DFT results

When La2ZnIn(110) (P4/mmm, No. 123) (10.6 Å film) is calculated with vdW-DF2 (remark: doubtful: the cells may differ in a second way, such as a distortion that only some of them made, so their differences needn't come from the stated change), the N(E) within ~0.2 eV of EF is 0.986 states/eV per atom. We ran r2SCAN on a thin film exposing the (110) face of Hf2MnRh (about 9 Å thick, with Fe for the outermost Mn) and found that its N(E) within ~0.2 eV of EF is 0.504 states/eV per atom, its DOS spin polarization near EF is -28.05 % and its highest spin magnetic moment among all atomic sites is 1.724 μ_B. When TaRhCoZn(100) (I-4m2, No. 119) (8.0 Å film) is calculated with HSE06, the N(E) within ~0.2 eV of EF is 0.553 states/eV per atom. When BaMg2Au(11-20) (R3m, No. 160) (7.2 Å film) is calculated with AM05, the N(E) within ~0.2 eV of EF is 0.549 states/eV per atom. When Sc2Zr3N4(10-10) (P-3m1, No. 164) (8.3 Å film) is calculated with HISS, the N(E) within ~0.2 eV of EF is 0.290 states/eV per atom. When MgZrCo2 (Fm-3m, No. 225) is calculated with r2SCAN+rVV10, the N(E) within ~0.2 eV of EF is 0.290 states/eV per atom and the average electron speed at the Fermi level is 3.350 10⁵ m/s. When BaGa3Al(100) (I4mm, No. 107) (11.4 Å film) is calculated with rev-vdW-DF2 (remark: doubtful), the N(E) within ~0.2 eV of EF is 0.494 states/eV per atom. When Pt5Zn (P4/mmm, No. 123) is calculated with PBEsol, the N(E) within ~0.2 eV of EF is 1.249 states/eV per atom, the polycrystalline shear modulus in the Voigt-Reuss-Hill approximation is 68.27 GPa, the polycrystalline Young's modulus (Hill) is 188.1 GPa, the C11 is 403.4 GPa, the C12 is 160.2 GPa and the C13 is 218.3 GPa.